bare TiN(100), MoCl5 adsorbed on a full inhibitor layer of benzaldehyde (bound by benzaldehyde → benzaldehyde*; 2.2 per nm²), 1.78 nm² cell by transition-state theory on optB88-vdW//r2SCAN+rVV10 (remark: not checked against measurements; with estimated vibrations) -> Arrhenius activation energy of molecular desorption at 400 °C 3.74 eV, lg(k_des/s⁻¹), molecular desorption, T = 250 °C -16.8, lg(k_des/s⁻¹), molecular desorption, T = 400 °C -8.7, lg(k_des/s⁻¹), molecular desorption, T = 550 °C -3.6
a-HfO2 with a surface OH coverage of 6.7 per nm², inhibitor layer of dichlorodimethylsilane (bound by SiMe2Cl2 + H* → SiC2H6Cl* + HCl), 1.19 nm² periodic slab model by optB88-vdW//r2SCAN+rVV10 (remark: r2SCAN+rVV10 missed its lab check on layers' densities and losses; one patch of a glass that a learned potential made) -> ΔE per molecule added, θ = 0 → 0.8 nm⁻² -0.69 eV
clean (0001) surface of ruthenium, triisobutylaluminium adsorbed on a full inhibitor layer of butanethiol (bound by BuSH → C4H9S* + ½ H2; 5.7 per nm²), surface cell area 1.57 nm², p = 10 Pa by transition-state theory on r2SCAN+rVV10 (remark: not checked against measurements; with estimated vibrations) -> log10 θeq of the intact molecule at 250 °C, neglecting reactions -9.6
a-SiO2 with a surface OH coverage of 4.1 per nm², tetrakis(dimethylamido)hafnium adsorbed on a full inhibitor layer of (dimethylamino)dimethyl(octyl)silane (bound by SiMe2(nOct)(NMe2) + H* → SiC10H23* + C2H7N; 2.8 per nm²), 1.45 nm² periodic slab model by transition-state theory on r2SCAN+rVV10 (remark: not checked against measurements; one patch of a glass that a learned potential made; the slab has a lower form; with estimated vibrations) -> Arrhenius activation energy of molecular desorption at 250 °C 0.91 eV, log10 of the pre-exponential factor for molecular desorption in s⁻¹ at 250 °C 19.1, lg(k_des/s⁻¹), molecular desorption, T = 150 °C 8.2, lg(k_des/s⁻¹), molecular desorption, T = 250 °C 10.3, lg(k_des/s⁻¹), molecular desorption, T = 350 °C 11.7
clean (110) surface of tungsten, bis(acetylacetonato)dioxomolybdenum adsorbed on a full inhibitor layer of acetic acid (bound by AcOH → C2H3O2* + ½ H2; 7.4 per nm²), less one molecule per cell,, 1.48 nm² periodic slab model by transition-state theory on optB88-vdW//r2SCAN+rVV10 (remark: not checked against measurements; with estimated vibrations) -> Arrhenius activation energy of molecular desorption at 250 °C 0.83 eV, lg(k_des/s⁻¹), molecular desorption, T = 150 °C 8.7, lg(k_des/s⁻¹), molecular desorption, T = 250 °C 10.6, lg(k_des/s⁻¹), molecular desorption, T = 350 °C 11.8
clean (111) surface of copper, reaction [C7H8N]* + HfCl4 → Cl* + [C7H8N]HfCl3 at a full inhibitor layer of p-toluidine (bound by toluidine → C7H8N* + ½ H2; 4.0 per nm²), 1.48 nm² periodic slab model by r2SCAN+rVV10 -> Bader charge on the reacting Cu atom in the transition state 0.19 e, Bader charge on the reacting N atom in the transition state -1.22 e, Bader charge on the reacting Hf atom in the transition state 2.38 e, Bader charge on the reacting Cl atom in the transition state -0.64 e
amorphous Si3N4 with 4.3×10¹⁴ cm⁻² NH2 and 4.3×10¹⁴ cm⁻² NH, reaction [C6H5O]* + Hf(NMe2)4 → NMe2* + [C6H5O]Hf(NMe2)3 (Hf(NMe2)4 = tetrakis(dimethylamido)hafnium) at a full inhibitor layer of phenol (bound by phenol → C6H5O* + H*; 1.7 per nm²), surface cell area 1.16 nm², p = 10 Pa by transition-state theory on HSE06-D3(BJ)//r2SCAN+rVV10 (remark: not checked against measurements; from a constrained structure, not a true saddle; its edge-sharing tetrahedra may be unusually reactive; one patch of a glass that a learned potential made; the slab has a lower form; with estimated vibrations) -> log10 of the net turnover frequency in s⁻¹ at 150 °C, neglecting competing reactions -14.8, log10 of the net turnover frequency in s⁻¹ at 250 °C, neglecting competing reactions -12.9, log10 of the net turnover frequency in s⁻¹ at 350 °C, neglecting competing reactions -11.6
amorphous MoO3 with 4.1 OH per nm² (a model of molybdenum's native oxide), reaction O-[C4H12NSi]* + MoCl5 → O-MoCl4* + [C4H12NSi]Cl at a full inhibitor layer of bis(dimethylamino)dimethylsilane (bound by SiMe2(NMe2)2 + H* → SiC4H12N* + C2H7N; 2.0 per nm²), 1.46 nm² cell by HSE06-D3(BJ)//r2SCAN+rVV10 (remark: not checked against measurements; a structure isn't fully relaxed; one patch of a glass that a learned potential made) -> activation barrier from the adsorbed state 0.77 eV
clean (111) surface of iridium, HfCl4 adsorbed on a full inhibitor layer of (dimethylamino)trimethylsilane (bound by SiMe3(NMe2) → SiC5H14N* + ½ H2; 1.9 per nm²), 1.59 nm² periodic slab model by rev-vdW-DF2//r2SCAN+rVV10 (remark: not checked against measurements; the inhibitors move aside, over an unknown barrier) -> non-dissociative adsorption energy (negative if bound) -0.73 eV